DFT results

Q: What does rev-vdW-DF2 give for CH2CH2OH on Cp-precovered Mo(110) (2.3 Cp/nm²) (1.75 nm² cell)?
A: The smallest bond length between C of the adsorbate and Mo of the surface is 2.37 Å, the smallest bond length between H of the adsorbate and Mo of the surface is 2.12 Å, the smallest bond length between O of the adsorbate and Mo of the surface is 2.32 Å, the longest C-H bond length in the adsorbate is 1.14 Å, the C–C bond length in the adsorbate is 1.51 Å and the length of the C–O bond in the adsorbed state is 1.46 Å.

Task: estimate the ωB97M-V/SMD//B3LYP-D4 with 12 explicit outer waters result for aqueous [Y(NO3)(OH)(H2O)5]⁺ (dodecahedral, singlet, ligand bound by 2 O; ligand, in any protonation state: nitrate).
Answer: intrinsic atomic orbital charge summed over the explicit outer waters 0.32 e

Q: What does r2SCAN give for an O atom (bonded to 3 Ga; 3.24 Å from the defect) at an O vacancy (charge 0; the missing O was bonded to 2 Ga and 1 Zn; nearest metals Ga at 1.6 Å, Ga at 1.6 Å, Zn at 2.3 Å, Ga at 2.9 Å and Ga at 3.2 Å) in a-Ga-Zn-O (cation ratio Ga:Zn = 5:1) (remark: not checked against measurements; a learned potential made the glass; with the core hole its sign may differ)?
A: The initial-state O 1s core-level binding energy shift relative to the O average in the defect-free film is -0.21 eV and the initial-state oxygen 1s core-electron binding energy minus that of the same atom without the defect is -0.23 eV.

Task: estimate the rev-vdW-DF2 result for outward diffusion of H at the Si/Ti-terminated TiSi(210) surface (axes b < c < a, 1.0 H atoms/nm², from its most stable site 2.15 to 4.3 Å deep to that up to 2.15 Å deep) (remark: not checked against measurements).
Answer: zero-point-exclusive overall barrier height 0.66 eV, ZPE correction to E_a 0.02 eV and pre-exp. factor (300 °C) 9.6e+12 s⁻¹

Task: estimate the r²SCAN with a full core hole result for an O atom (neighbours Ga at 1.83 Å (which has 4 O), Ga at 1.93 Å (5 O), Ga at 1.97 Å (4 O); 3.03 Å from the defect) at an O vacancy (charge 0; the missing O was bonded to 3 Ga; nearest metals Ga at 1.4 Å, Ga at 1.7 Å, Ga at 2.3 Å, Ga at 3.3 Å and Ga at 3.4 Å) in Ga2O3 (amorphous) (1 eV broadening, energy scale calibrated to ZnO's measured peak) (remark: such values missed their lab check; a learned potential made the glass; includes a lasting rearrangement of the glass).
Answer: oxygen K-edge photoabsorption onset (defined by σ reaching 0.25 Mb) 532.70 eV, centroid energy of the O K-edge absorption spectrum between 528 and 548 eV 538.78 eV, position of the 1st of 2 absorption peaks at the O K edge 533.9 eV and E_peak (O K-edge XAS, 2nd of 2 peaks) 538.0 eV

Task: estimate the r2SCAN result for an O atom (bonded to 1 In and 2 Ga; 2.76 Å from the defect) at an O vacancy (charge 0; the missing O was bonded to 1 In and 2 Ga; nearest metals Ga at 1.5 Å, In at 1.9 Å, Ga at 2.2 Å, Ga at 3.4 Å and Ga at 3.5 Å) in amorphous In-Ga-Zn oxide (In:Ga:Zn = 3:2:1) (remark: such values missed their lab check; a learned potential made the glass).
Answer: ¹⁷O quadrupole coupling constant (C_Q) 4.28 MHz and electric-field-gradient (EFG) asymmetry η 0.59

Task: estimate the r²SCAN molecular dynamics result for the recoil ejection of Hf from the surface of amorphous HfO2 with 2 Br substituted for each O at 0.8 per nm², from the bare surface (kick along the outward normal to the Hf atom, which has 5 Hf-O and 1 Hf-Br bonds to the surface and lies 1.65 Å below the highest atom, 1.19 nm² cell at 0 K) (remark: not checked against measurements; it probably comes clear as an ion, and the cost of making it neutral is counted; it passes close to another atom; a learned potential made the glass; from the kinematics of one elastic head-on hit from behind, so not a sputtering threshold).
Answer: incident He ion energy E_i at which T_max reaches the recoil threshold 218 eV, incident Ne ion energy E_i at which T_max reaches the recoil threshold 51.3 eV, incident Ar ion energy E_i at which T_max reaches the recoil threshold 31.3 eV, incident Kr ion energy E_i at which T_max reaches the recoil threshold 21.5 eV, incident Xe ion energy E_i at which T_max reaches the recoil threshold 19.2 eV and electron beam energy at the knock-on threshold 837 keV

Task: estimate the HSE06-D3(BJ)//r²SCAN+rVV10 result for the etch step (*N)2SiF2 + HF(g) + HF(g) → (*N)SiF3 + *NH + HF(g) (HF breaking the Si-N back bond, with a second HF as the proton's relay; once the site has reacted with 1 HF) on β-Si3N4(10-10) surface with 4.5 NH2 groups and 4.5 NH groups per nm² (1.32 nm² cell) (remark: not checked against measurements; other bonds change too).
Answer: reaction energy from separated reactants to separated products at the most favorable site found -1.18 eV

Q: What does optB86b-vdW on r²SCAN geometries give for a Ca atom occupying an Al lattice site in ruthenium monoaluminide (space group No. 221) (rich limits set by the pure elements or spontaneous vacancies, ignoring other compounds) (remark: not checked against measurements)?
A: The heat of solution of bulk calcium at the Ru-rich limit is 2.02 eV and the heat of solution of bulk calcium at the Al-rich limit is 3.28 eV.

Task: estimate the r²SCAN+rVV10 result for HfCp(NMe2)3 on bare Pd(111) (coverage 0.95 per nm², intact) (remark: this method missed its lab check).
Answer: adsorption energy, negative when adsorption is favourable -3.00 eV

Q: What does HSE06 give for a Ga vacancy near the interface of Al2O3 on As-terminated In0.5Ga0.5As(001) (2.4 Å into the In0.5Ga0.5As from interface 1, the upper As-terminated (001) face of In0.5Ga0.5As against Al2O3, at a site bonded to 4 As) (remark: one site in one model)?
A: The net magnetic moment (spin only) in charge state -1 is 0.00 μB and the closest As–As distance across the vacancy at charge -1 is 2.48 Å.

Q: What does HSE06 give for a La atom occupying a Hf lattice site neighboring a Ta atom occupying a Hf lattice site in ordered Hf0.5Zr0.5O2 (space group No. 7) (polar orthorhombic phase, Hf and Zr in alternate (001) planes, charge +1, spin 1/2, about C1 symmetry, nucleus: Zr with 7 O at 2.01 to 2.33 Å, 2.1 Å from the atom with the most spin) (remark: a lower, rearranged state exists; the isotropic part is numerically unsure by about 3 MHz; the isotropic part lacks core polarization)?
A: The A(⁹¹Zr) principal value (smallest in magnitude) is 13.4 MHz, the ⁹¹Zr principal hyperfine coupling constant of intermediate magnitude is 14.9 MHz and the largest-magnitude principal value of the ⁹¹Zr hyperfine tensor is 16.9 MHz.

Task: estimate the r²SCAN on PBEsol geometries result for randomly placed Ge atoms on Al sites in aluminium (space group No. 225) (12.0 per 100 lattice sites).
Answer: approx. Al share of PDOS(E_F) 75 % and approx. Ge share of PDOS(E_F) 24 %

Q: What does r2SCAN give for Re substituting for Ni in amorphous Ni60Nb40 (mean over sites) (remark: a learned potential made the glass)?
A: The q_Bader(Re) is -0.85 e, the Re Bader volume is 18.8 Å³, the magnetic moment on Re is 0 μB and the shortest Re–X distance (X = any atom) is 2.45 Å.

Q: What does LDA give for a bilayer of H-WSeTe (Se-W-Te from the bottom) on H-WSeTe (Te-W-Se from the bottom) sliding from AbA BaB to AbA CbC stacking (sites lettered from the bottom, anions in capitals) (remark: not checked against measurements)?
A: The fixed lattice constant (a = a_monolayer) is 3.363 Å, the energy barrier along the sliding pathway from the AbA BaB-stacked structure is 30.36 meV per unit cell, the area-normalized sliding barrier from the AbA BaB state is 3.100 meV Å⁻², the sliding energy barrier from AbA CbC stacking is 7.68 meV per unit cell and the maximum shear stress along the interlayer sliding path out of AbA BaB is 641 MPa.

Task: estimate the RPBE//rev-vdW-DF2 result for the elementary step SiH2Cl2* → SiHCl2* + H* on RuSi(110) (CsCl structure, Ru/Si termination) precovered with 12.3 O nm⁻² (0.97 nm² cell) (remark: the layer has a lower arrangement that the search missed; the surface itself rearranges; the search may have missed a lower arrangement of the layer; may include a further rebuilding of the surface; any barrier to entering the layer is left out; no saddle, and the path may rise further).
Answer: E_max(proposed path) − E(gas-phase reactant) 1.06 eV

Q: What does r²SCAN+rVV10 give for an m-ZrO2 (-111) slab in vacuum (P21/c, 6 cation layers) (bare, doped with 2 Sm for Zr and 1 O vacancy per 44 Å² cell, dopants in the outermost cation layer) (remark: this method missed its lab check)?
A: The segregation energy relative to the film centre, negative if favourable is -1.139 eV per Sm.

Task: estimate the rev-vdW-DF2 on r²SCAN+rVV10 geometries result for one H2 molecule in amorphous phase of CaMgSi2O6 (at one cell's bottleneck, in a ring of 2 Ca, 1 Mg, 4 Si and 7 O atoms, centred 1.47 Å from the nearest atom of the undisturbed glass, closest contact H to O 1.75 Å) (remark: not checked against measurements; a learned potential made the glass; bonds of the glass change).
Answer: activation energy for permeation, from the gas phase to the top of the easiest path through the glass 1.05 eV and diffusion activation energy E_D (maximum along the most favourable pathway through the glass, measured from the most stable site) 1.22 eV

Task: estimate the harmonic transition-state theory on rev-vdW-DF2 result for the reaction Mo(NH)I2* → Mo(HI)NI* on Mo/N-terminated β-Mo2N(001) (remark: this method missed its lab check on barriers; the path's real top is probably higher; only an estimate, as no saddle converged).
Answer: base-10 logarithm of the reverse reaction rate constant in s⁻¹ at 300 °C 12.5

Task: estimate the r2SCAN result for an O atom (bonded to 3 In and 1 Ga; 2.51 Å from the defect) at an O vacancy holding two H (charge +2; as one H on metal and a hydroxyl; the missing O was bonded to 1 In and 2 Ga; nearest metals Ga at 1.9 Å, In at 2.1 Å, Ga at 2.5 Å, In at 3.1 Å and Ga at 3.5 Å) in amorphous In-Ga-Zn oxide (In:Ga:Zn = 2:3:1) (remark: such values missed their lab check; a learned potential made the glass).
Answer: ¹⁷O quadrupole coupling constant (C_Q) -1.62 MHz and electric-field-gradient (EFG) asymmetry η 0.37

Q: What does PBEsol give for the band of the bend of OH bonded to Ga and In (the highest in wavenumber of 5 such; one mode per cell) at the reacting site after the step O-SiH2(NEt2)* + H2O → O-SiH2(OH)* + HNEt2 (earlier: SiH2(NEt2)2 binds at O-H and loses NEt2 as HNEt2) on a-InGaZnO4 (6.9 OH/nm²) (1.2 nm² cell) (remark: such values missed their lab check in r2SCAN+rVV10; one small patch, and a learned potential made the glass; the product may have lower forms)?
A: The harmonic vibrational wavenumber ν̃ is 1127 1/cm.

Task: estimate the B2GP-PLYP-D3(BJ)//ωB97X-D3(BJ) result for the gas-phase dissociative ionization e⁻ + Ti(NMe2)3(OSiH3) → Ti(NMe2)3⁺ + SiH3O + 2 e⁻ (remark: not checked against measurements).
Answer: thermochemical threshold at 0 K 10.97 eV

Task: estimate the r²SCAN+rVV10 result for the etch step *Al + *NH2 + HCl(g) → *Al-Cl + NH3(g) (HCl turning NH2 into NH3; once the site has reacted with 1 HCl) on AlN(10-10) surface passivated with one fluorine atom on every top-layer aluminum and one hydrogen atom on every top-layer nitrogen (0.93 nm² cell).
Answer: ZPE correction to the reactant adsorption energy 0.04 eV

Task: estimate the r2SCAN result for Re_i in amorphous MoN (relaxed from the largest voids, mean over sites) (remark: a learned potential made the glass).
Answer: electrons lost by Re at the lowest-barrier hop's transition state (Bader analysis) 1.10 e, V_B(Re) at the TS of the lowest-E_a hop 14.2 Å³, atomic magnetic moment of Re at the saddle of the minimum-barrier hop 0 μB and nearest-neighbour distance of Re at the saddle point of the lowest-barrier hop 1.96 Å